A Li substitutional on Ti in Ti2N (dititanium nitride) (P42/mnm) was studied in r²SCAN, where its μ(Li) equals 0.0 μB, its trace of the relaxation volume tensor equals -1.3 Å3 and its shortest Li-N interatomic distance equals 2.04 Å.